DFT results

1. α-cristobalite SiO2(101) surface with 4.9 single silanol groups per nm², band of the C-C stretch of CH3 bonded to C (mixed with the rock of CH3 bonded to C; bend of CH bonded to two C and Ru; one mode per cell) at the reacting site after the step O-H* + Ru(EtCp)(dmpd) → O-Ru(EtCp)* + Hdmpd (dmpd = 2,4-dimethylpentadienyl), in-plane cell area of 1.6 nm²: rev-vdW-DF2 (remark: such values missed their lab check in r2SCAN+rVV10; the product may have lower forms) wave number (harmonic) 961 cm⁻¹